Calculated properties

Within HSE, a Si dangling bond (backed by three Si, a centre of the Pb family) near the interface of SiO2 on Si(001) (1.0 Å into the Si from interface 1) (remark: one site in one model; shallow levels aren't counted) is found to have an equilibrium charge state at EF = E_VBM of Si of 0.00 e and an equilibrium charge state at EF = EC in Si of -1 e.